Simulation summary

[hybrid DFT (HSE06)] Bi2O6Sr (P-31m): mean electron effective mass = 0.40 m_e